DFT results

Q: What does r2SCAN meta-GGA give for Sr4In3Ga (#25)?
A: The C11 is 33.2 GPa, the C12 is 22.3 GPa, the C13 is 18.0 GPa, the C22 is 64.3 GPa, the C23 is 19.0 GPa and the C33 is 59.2 GPa.

Task: estimate the r2SCAN meta-GGA result for ZrSnO4 (#119).
Answer: bulk-to-shear modulus ratio 4.01, longitudinal sound velocity 6.64 km s⁻¹, transverse sound velocity 2.87 km s⁻¹, Debye sound velocity vD 3.25 km s⁻¹, TD 400 K and lower limit of lattice thermal conductivity 1.2 W m⁻¹ K⁻¹